Computed values

formula; symmetry; system; theory; remark; total spin moment per cell [μB]; maximum spin magnetic moment on a single atom [μB]
Cd2OS; #156; neutral vacancy on the cadmium sublattice (next to 3 O and 1 S), 36 atoms per supercell; r²SCAN+D4; doubtful: the moment doesn't fit the electron count, so bands are partly filled on this k-mesh; 1; 0.101